Calculated properties

With SevenNet-0 (machine-learned potential), we obtain for Sm₆IrO₁₂ in R3̄ a bulk modulus of 121 GPa.
With DFT-HSE06, we obtain for Pb₆S₅Se in C2/m (remark: doubtful) an average electron effective mass of 0.17 m₀.
With DFT-HSE06, we obtain for In₇NP₃As₃ in R3m (remark: doubtful: it includes the strain energy of another functional's geometry) an E_f of -0.18 eV atom⁻¹.
With DFT (LDA), we obtain for NaRb2TlF6 in R-3 (-0.75% biaxial strain in the (0001) plane) a mean atomic volume of 15.9 A^3/atom.
Calculations on HfPb₂GeO₈ in Cmm2 with SevenNet-l3i5 (machine-learned potential) yield a mean atomic volume of 12.9 A^3/atom.
Calculations on Rb₂ZrF₄Cl₂ in C2/m with SevenNet-0 (machine-learned potential) yield a lowest optical-branch frequency at the BZ center (negative for an imaginary mode) of 35.69 cm^-1.
With DFT-PBEsol, we obtain for Cs₄TeHI in I4mm an average ε_∞ of 3.691, a long-wavelength index of refraction (isotropic average) of 1.921 and a birefringence (n_e − n_o) of -0.020.
Calculations on AgZr₂Al in P4/mmm (on the lattice of MgZr2Al) with DFT-HSE06 yield a computed E_gap of 0.00 eV.
Calculations on Sr2PdCuN in P4/mmm with MS-B86bl yield a N(E) within ~0.2 eV of E_F of 0.213 states/eV per atom.
Calculations on AgCuIn₂Te₄ in I4̄ with PET-MAD-S 1.6 (machine-learned potential) yield an E_f of -0.37 eV atom⁻¹.
Calculations on CsReCl₆ in R3̄ with DFT-PBEsol yield an E_f of -1.07 eV atom⁻¹.
Calculations on Ti₄Pt₄Ge₃Si in Pmm2 with DFT-PBEsol yield a bulk modulus of 170 GPa.
With DFT (LDA), we obtain for BeCu₂I₄ in I4̄2m (remark: without LO-TO splitting) an ω_max(Γ) of 443 cm^-1.
With DD-PBE0, we obtain for boron nitride (BN) in Fmm2 (+1.8% shear strain between [001] and [010]) a computed E_gap of 5.50 eV. In experiments on unstrained BN (phase not stated), the band gap is 6.4 eV (300 K, indirect).
With DFT-r2SCAN, we obtain for MnZnS₂ in P4̄m2 a net spin moment of 0.00 μB per atom.
With DD-PBE0, we obtain for MgHgZnCdTe₄ in Cm (-1% biaxial strain in the (010) plane) a computed E_gap of 1.29 eV.
Calculations on Ca2RhGaN in P4/mmm with DFT-HSE06 yield a N(E) within ~0.2 eV of E_F of 0.446 states/eV per atom, a Voigt–Reuss–Hill shear modulus of 36.96 GPa, a VRH Young's modulus of 95.91 GPa, a C11 of 128.4 GPa, a C12 of 10.95 GPa and a C13 of 54.86 GPa.
With Tersoff (force field), we obtain for hexagonal-diamond Ge in P63/mmc (+1.5% uniaxial strain along [1-100]) a strain energy per atom of 2.248 meV per atom and a stress along the uniaxial loading direction (positive for tension) of 2.118 GPa.
Calculations on Pd3In2 in I4/mmm with DFT-PBEsol yield a bulk modulus of 147 GPa.
With DFT-r2SCAN, we obtain for SrLaAgSe₃ in C2/m a direction-averaged hole mass m_h (harmonic mean) of 0.437 m₀.
Calculations on CsAgH4N2 in Pm with rMS-RPBEl yield an average electron effective mass of 0.51 m₀.
Calculations on Cs₂NaCdF₆ in Fm3̄m with DFT-PBEsol yield a Voigt–Reuss–Hill shear modulus of 17.97 GPa, a VRH Young's modulus of 46.37 GPa, a Poisson's ratio (Voigt–Reuss–Hill average) of 0.290, a longitudinal sound velocity v_l (polycrystalline) of 3.541 km/s, a polycrystalline shear wave velocity of 1.924 km/s and a Debye characteristic temperature from elastic data of 245.6 K.
With DFT-r2SCAN, we obtain for Zn5S2SeTe2 in Cm an average bond length from Zn to its 4 closest atoms of 2.488 Å.
Calculations on ZrPbTeSe₆ in Cm with DFT-PBEsol yield an average bond length from Pb to its 6 closest atoms of 2.899 Å and an average bond length from Zr to its 6 closest atoms of 2.687 Å.
Calculations on Fe₈CoNi₃ in C2/m with DFT-r2SCAN (remark: doubtful: the cell and its end members may not have kept one structure) yield an E_mix (ref. Fe₂Co and Fe₂Ni, both I4/mmm) of 0.522 meV per atom.
With DFT-PBEsol, we obtain for CoPdSn₄ in P4/mmm a N(E) within ~0.2 eV of E_F of 0.451 states/eV per atom, a Voigt–Reuss–Hill shear modulus of 37.92 GPa, a VRH Young's modulus of 100.8 GPa, a C11 of 147.8 GPa, a C12 of 71.06 GPa and a C13 of 74.43 GPa.
With r2SCAN+rVV10, we obtain for NiPtAl₂ in P4/mmm (-1.6% uniaxial strain along [001]) a N(E) within ~0.2 eV of E_F of 0.392 states/eV per atom, a mean magnitude of the group velocity on the Fermi surface of 7.003 10⁵ m/s, a strain energy per atom of 0.855 meV per atom and a stress along the uniaxial loading direction (positive for tension) of -0.548 GPa.
Calculations on Sn2GeSiO8 in Cmm2 with DFT-r2SCAN yield an average electron effective mass of 0.26 m₀.
Calculations on TlBiCl₆ in P312 (on the lattice of InBiCl6) with MN12-SX yield a computed E_gap of 3.00 eV.
With DFT-r2SCAN, we obtain for RbKBi₂F₈ in C2/m (remark: without LO-TO splitting) an ω_max(Γ) of 428 cm^-1.
With PBEsol+DMFT, we obtain for TaMoN₂ in Pmm2 a largest paramagnetic-state d-shell local moment at long times of 0.139 Bohr magnetons, a maximum instantaneous local moment of a d shell of 1.686 Bohr magnetons and a quasiparticle mass enhancement 1/Z of 1.089.
With r2SCAN-L, we obtain for Sr4GeTeI2 in P2/m (remark: doubtful) a direction-averaged hole mass m_h (harmonic mean) of 0.479 m₀.